Simulation summary

PBE+D3(BJ) run on W3MoSe4Te4 (Pmm2) finished: formation energy = -0.35 eV/atom
MACE-MPA-0 (machine-learned potential) run on HfTaWC (P-6m2) finished: formation energy = -0.25 eV/atom
PBE+U run on CoNiZn2O4 (C2/m) finished: formation energy = -1.43 eV/atom
DFT-PBE run on EuIn2Al2 (Imm2) finished: formation energy = -0.22 eV/atom
PET-OMAD-S (machine-learned potential) run on InB2P3 (P-6m2) (remark: doubtful: it includes the strain energy of another functional's geometry) finished: formation energy = 0.24 eV/atom
DFT-PBEsol run on NbSiC2 (P3m1) finished: formation energy = 0.03 eV/atom
MACE-MPA-0 (machine-learned potential) run on zinc oxide (F-43m) finished: formation energy = -1.57 eV/atom; vs experiment: ZnO (P63mc): formation enthalpy -348.28 kJ/mol (298.15 K)
DFT-PBEsol run on MnFePt3Ni3 (Pmm2) finished: formation energy = -0.20 eV/atom
DFT (LDA) run on Ga2PSb (Cm) finished: formation energy = 0.01 eV/atom
DFT-PBE run on ZrTi3Si2Ge2 (Pmmm) finished: formation energy = -0.48 eV/atom
DFT (LDA) run on NbMoSeTe3 (P3m1) (remark: doubtful: it includes the strain energy of another functional's geometry) finished: formation energy = -0.44 eV/atom
DFT-PBEsol run on LaCd2 (P6/mmm) finished: formation energy = -0.38 eV/atom
DFT-PBE run on HfVN2 (Ama2) finished: formation energy = -1.23 eV/atom
DFT-PBE run on HfVRe (Imma) (remark: doubtful: it includes the strain energy of another functional's geometry) finished: formation energy = -0.41 eV/atom
PET-MAD-S 1.6 (machine-learned potential) run on rubidium tetrafluoroaluminate (Pmmn) finished: formation energy = -3.67 eV/atom
MACE-MPA-0+D3(BJ) (machine-learned potential) run on LiScAlNbO6 (Pm) finished: formation energy = -2.98 eV/atom
SevenNet-l3i5 (machine-learned potential) run on CdSnSb2 (R3m) finished: formation energy = -0.02 eV/atom
DFT-PBE run on CsRbSnI6 (P4_2/mmc) (remark: doubtful: it includes the strain energy of another functional's geometry) finished: formation energy = -1.05 eV/atom
revPBE+D3(BJ) run on CsRbI8 (Pc) (remark: doubtful: it includes the strain energy of another functional's geometry) finished: formation energy = -1.10 eV/atom
AM05 run on thortveitite (scandium disilicate) (C2/m) (remark: doubtful: it includes the strain energy of another functional's geometry) finished: formation energy = -3.15 eV/atom
MACE-MPA-0 (machine-learned potential) run on Cs3As5O9 (P31m) finished: formation energy = -1.59 eV/atom
DFT-PBEsol run on AlBNP (R3m) finished: formation energy = -0.82 eV/atom
DFT-PBE run on AgNiAsCl (R3m) finished: formation energy = -0.15 eV/atom
rVV10 run on Zr2SnMoTe8 (P2/m) (remark: not the ground state) finished: formation energy = -0.42 eV/atom
DFT-PBEsol run on PbBaZr2O6 (P4/mmm) finished: formation energy = -2.96 eV/atom
DFT-r2SCAN run on TaSiGe2 (P-4m2) finished: formation energy = 0.67 eV/atom
DFT-PBEsol run on InCu3O2 (Cmme) finished: formation energy = -0.41 eV/atom
DFT-PBE run on BaAl2ZrO6 (R32) (remark: doubtful: it includes the strain energy of another functional's geometry) finished: formation energy = -2.94 eV/atom
DFT (LDA) run on Ba2SiVS6 (P-3m1) (remark: doubtful: it includes the strain energy of another functional's geometry) finished: formation energy = -1.43 eV/atom
DFT-PBEsol run on GeSc2Te4 (I-4m2) finished: formation energy = -0.82 eV/atom
WC run on RbInS2 (I4/mcm) finished: formation energy = -1.02 eV/atom
MACE-MPA-0 (machine-learned potential) run on Ba2CuCl4I2 (I4/mmm) finished: formation energy = -1.72 eV/atom